Computed values

| Crystal | System | Method | Remark | E_sol vs. isolated Al atom [eV] |
|---|---|---|---|---|
| extra Al atom in organosilicate glass (SiCOH) with one methyl group to three Si | charge state q = 0, lowest-energy site per supercell, averaged over supercells | DD-PBE0 on r2SCAN geometries | not checked against measurements; the glass is a bond-switching model | -1.22 |